- antipolar o-Hf$_{0.5}$Zr$_{0.5}$O$_2$ (Pbca) with 6.25% Lu cation substitution compensated by 1.56% vacancies on the O sublattice, -2% biaxial strain relative to the polar phase's (001) plane, lowest-energy orientation for this phase, one Hf$_{15}$Zr$_{15}$Lu$_2$O$_{63}$ SQS cell: r2SCAN+rVV10 effective coordination number of lutetium 6.4, mean bond distance of Lu to its bonded neighbours 2.217 Å, effective coordination number of hafnium 6.8, mean bond distance of Hf to its bonded neighbours 2.132 Å, effective coordination number of zirconium 6.7, mean bond distance of Zr to its bonded neighbours 2.145 Å
- polar Pca2₁ ZrO$_2$ containing Lu on 6.25% of cation sites together with compensating O-site vacancies on 1.56% of O sites, 0% biaxial strain relative to the polar phase's (001) plane, lowest-energy orientation for this phase, one Zr$_{30}$Lu$_2$O$_{63}$ SQS cell: r2SCAN+rVV10 effective coordination number of lutetium 6.3, mean bond distance of Lu to its bonded neighbours 2.219 Å, effective coordination number of zirconium 6.7, mean bond distance of Zr to its bonded neighbours 2.144 Å, effective coordination number of oxygen 3.4, mean bond distance of O to its bonded neighbours 2.146 Å